Simulation summary

compound & space group & case & theory & remark & bulk modulus [GPa] & measured \\
\hline
orthorhombic CdFe$_2$O$_4$ & Imma, orthorhombic & - & hybrid DFT (HSE06) & - & 177 & - \\
tetragonal Co$_2$IrMo$_4$Rh & P4/mmm, tetragonal & - & hybrid DFT (HSE06) & - & 304 & - \\
rock-salt AlP & Fm-3m & - & MACE-MPA-0 (machine-learned potential) & - & 96 & AlP (F-43m): bulk modulus = 95 GPa \\
rhombohedral O$_3$SiZn & R$\bar{3}$c, rhombohedral & - & MACE-MPA-0 (machine-learned potential) & - & 230 & O3SiZn (high-pressure P21/c clinopyroxene): bulk modulus = 68 GPa (K0 of high-pressure phase) \\
tetragonal GeRu$_8$ & I4/mmm, tetragonal & - & PET-OMat-S (machine-learned potential) & - & 260 & - \\
trigonal Ba$_3$Fe$_2$O$_9$Sc & P$\bar{3}$m1, trigonal & - & CHGNet 0.3.0 (machine-learned potential) & - & 102 & - \\
cubic KO$_6$PbTa$_2$ & Fm$\bar{3}$m, cubic & - & DFT (PBEsol) & - & 206 & - \\
La2CuSi2 & C2/m & - & PET-OMAD-S (machine-learned potential) & - & 74 & - \\
trigonal Pb$_2$SrTe$_3$ & P$\bar{3}$m1, trigonal & - & PET-OMAD-S (machine-learned potential) & - & 38 & - \\
Pt2PbGe2 & P63/mmc & - & PET-MAD-S 1.6 (machine-learned potential) & - & 105 & - \\
monoclinic CdO$_3$Sr$_2$ & C2/m, monoclinic & - & DFT (PBEsol) & - & 105 & - \\
tetragonal MgPd$_5$Sn & P4/mmm, tetragonal & - & PET-OMat-S (machine-learned potential) & - & 119 & - \\
trigonal Cl$_6$HgRbTl & P312, trigonal & - & DFT (PBEsol) & - & 15 & - \\
orthorhombic O$_4$TaV & Pmc2$_1$, orthorhombic & - & DFT (r2SCAN) & - & 103 & - \\
TaNb3As4 & Cm & - & MACE-MPA-0 (machine-learned potential) & - & 185 & - \\
tetragonal ordered CsEuAs$_{0.5}$Sb$_{0.5}$ & P4mm, tetragonal & - & SevenNet-0 (machine-learned potential) & doubtful: it relaxed to a cell whose proportions differ from the given one's by over 8% & 16 & - \\
Hf5Au3 & P4/mmm & - & PET-OMat-S (machine-learned potential) & - & 129 & - \\
LaAu2Si2 & P4/nmm & - & DFT (PBEsol) & - & 122 & - \\
tetragonal GeMg$_2$Ni$_4$Zr & P4/mmm, tetragonal & - & DFT (PBEsol) & - & 132 & - \\
Sr2MgSe3 & P-3m1 & on the lattice of Sr2MgS3 & hybrid DFT (HSE06) & - & 82 & - \\
SrMnZnAs & P4/nmm & - & MACE-MPA-0 (machine-learned potential) & - & 57 & - \\
tetragonal ordered ScTe$_{0.5}$Se$_{0.5}$ & P4/mmm, tetragonal & - & DFT (PBEsol) & - & 79 & - \\
tetragonal Mn$_3$RuSi$_4$Y$_2$ & P$\bar{4}$m2, tetragonal & - & PET-OMat-S (machine-learned potential) & - & 131 & - \\
monoclinic AuNaSe$_2$ & C2/m, monoclinic & - & MACE-MPA-0 (machine-learned potential) & - & 31 & - \\
tetragonal Ge$_4$LiTiZr$_4$ & P4/m, tetragonal & - & SevenNet-l3i5 (machine-learned potential) & - & 114 & - \\
monoclinic Ag$_2$MgS$_3$SeZr & Pm, monoclinic & - & DFT (PBEsol) & - & 45 & - \\
monoclinic ordered In$_{0.4}$Ga$_{0.6}$N & Cm, monoclinic & - & PET-OMat-S (machine-learned potential) & - & 143 & - \\
monoclinic Ba$_2$BrFN$_6$ & Pm, monoclinic & - & PET-MAD-S 1.6 (machine-learned potential) & - & 36 & - \\
orthorhombic AsBZr$_2$ & Cmcm, orthorhombic & - & DFT (PBEsol) & - & 140 & - \\
hexagonal CrNiSb$_2$ & P6$_3$/mmc, hexagonal & using the NiWSb$_2$ cell parameters & DFT (r2SCAN) & - & 90 & - \\
rhombohedral Hf$_2$Mn$_3$Nb & R$\bar{3}$m, rhombohedral & - & MACE-MPA-0 (machine-learned potential) & - & 171 & - \\
rhombohedral Mg$_3$MoO$_6$ & R3, rhombohedral & - & DFT (r2SCAN) & - & 156 & - \\